Computed values

- Li4La2BeSiO8 [P-42m], (111) surface: DFT-r2SCAN (remark: perhaps lowered by a distortion) surface energy σ 0.94 J/m^2
- LuScO3 [P-1]: DFT-r2SCAN density ρ 6.91 g cm⁻³, energy relative to competing phases 17 meV atom⁻¹, E_coh 7.22 eV/atom
- Y6Hf5N9 [R3m]: DFT-r2SCAN ΔHf -1.76 eV/atom
- Fe3AlN4 [P-4m2]: DFT-r2SCAN maximum on-site magnetic moment 3.26 μ_B, saturation magnetization 0.00 T